Calculated properties

Within DFT (PBE), ScYAl2N4 in Pm is found to have a formation energy of -1.41 eV/atom.